First-principles data

CaGdSb (space group I4/mmm), U: 5, valence: 3
functional: r2SCAN+U, with Gd³⁺ and U = 5 eV
position of the highest filled 4f level by r2SCAN+U: -8.2 eV
position of the lowest empty 4f level by r2SCAN+U: 3.6 eV

Gd<sub>3</sub>AlO<sub>6</sub> (space group Cmc2<sub>1</sub>, no. 36), U: 5, valence: 3
functional: r2SCAN+U, with Gd³⁺ and U = 5 eV
position of the highest filled 4f level by r2SCAN+U: -4.7 eV
position of the lowest empty 4f level by r2SCAN+U: 6.9 eV